First-principles data

[r²SCAN] Ba2Mg3Au2 [C2/m]: first-neighbor distance r(Mg–Au) = 2.81 Å, first-neighbor distance r(Ba–Au) = 3.39 Å
[r2SCAN+rVV10] Ba3Sr2Cl10 [R-3m]: first-neighbor distance r(Sr–Cl) = 2.95 Å, first-neighbor distance r(Ba–Cl) = 3.13 Å
[r²SCAN] LaPd5P [P4/mmm]: first-neighbor distance r(Pd–P) = 2.47 Å, first-neighbor distance r(La–Pd) = 2.89 Å
[r²SCAN] La2Pd3PtAl2 [P3m1]: first-neighbor distance r(Pt–Al) = 2.60 Å, first-neighbor distance r(Pd–Al) = 2.61 Å, first-neighbor distance r(La–Pd) = 3.09 Å, first-neighbor distance r(La–Pt) = 3.10 Å
[r²SCAN] La2PdAl [P4/mmm]: first-neighbor distance r(La–Pd) = 3.17 Å, first-neighbor distance r(La–Al) = 3.32 Å
[r²SCAN] ZrMnSi2 [Pbam]: closest Si–Si contact distance = 2.35 Å, first-neighbor distance r(Mn–Si) = 2.40 Å, first-neighbor distance r(Zr–Si) = 2.74 Å
[r²SCAN] VCrGe [Pnma]: first-neighbor distance r(Cr–Ge) = 2.52 Å, first-neighbor distance r(V–Ge) = 2.66 Å
[r2SCAN+rVV10] BaZn3Sb3 [R-3]: first-neighbor distance r(Zn–Sb) = 2.68 Å, first-neighbor distance r(Ba–Sb) = 3.45 Å
[r²SCAN] Rh4BiSb12 [Im-3]: first-neighbor distance r(Rh–Sb) = 2.64 Å, first-neighbor distance r(Bi–Sb) = 3.47 Å
[r²SCAN] La2Ag [I4/mcm]: closest Ag–Ag contact distance = 3.04 Å, first-neighbor distance r(La–Ag) = 3.31 Å
[r²SCAN] RaPaO2N [P4/mmm]: first-neighbor distance r(Pa–N) = 2.18 Å, first-neighbor distance r(Pa–O) = 2.25 Å, first-neighbor distance r(Ra–O) = 3.14 Å
[r²SCAN] Mg3In2Sn [Cmmm]: first-neighbor distance r(Mg–Sn) = 3.07 Å, first-neighbor distance r(Mg–In) = 3.11 Å
[r²SCAN] BaSrGaSi [Amm2]: first-neighbor distance r(Ga–Si) = 2.58 Å, first-neighbor distance r(Sr–Ga) = 3.34 Å, first-neighbor distance r(Ba–Si) = 3.40 Å
[r²SCAN] CaAg2Al [R-3m]: first-neighbor distance r(Ag–Al) = 2.69 Å, first-neighbor distance r(Ca–Ag) = 3.03 Å
[r2SCAN+rVV10] Li4GaBr5 [P3m1]: first-neighbor distance r(Li–Br) = 2.49 Å, first-neighbor distance r(Ga–Br) = 2.91 Å
[r²SCAN] SrHfSi2O7 [P2_1/c]: first-neighbor distance r(Si–O) = 1.60 Å, first-neighbor distance r(Hf–O) = 1.99 Å, first-neighbor distance r(Sr–O) = 2.55 Å